First-principles data

PBEsol ΔSCF on HSE06 geometries predicts that a Zr atom (bonded to 6 O at 2.07 to 2.28 Å; 2.2 Å from the defect's centre; 4.0 Å into the orthorhombic Hf0.5Zr0.5O2 from the interface) at an O vacancy (charge +1; spin moment 1 μB; 4.5 Å into the orthorhombic Hf0.5Zr0.5O2 from the interface) in a stack of orthorhombic Hf0.5Zr0.5O2(100) on amorphous SiO2 (remark: atoms' shifts narrowly missed their lab check; one small model of the interface; the alloy is an ordered stand-in; includes a move of the unpaired electrons, which photoemission may not show) has a final-state (screening) part of the Zr 3d shift (relative to the same atom without the defect) of -0.54 eV.